Computed values

* Sc8TaSbS4 in Amm2: DFT-HSE06 (remark: doubtful: the cell and its end members may not have kept one structure) alloy formation enthalpy from the Cmcm parent compounds Sc4SbS2 and Sc4TaS2 -16.69 meV per atom